DFT-PBEsol gives the (100) surface of LaAgOSe in P4/nmm (10.2 Å film) an electron affinity of 2.9 eV.
DFT-HSE06 gives the (001) surface of AgGaOS in P21/c (5.8 Å film) an electron affinity of 3.7 eV.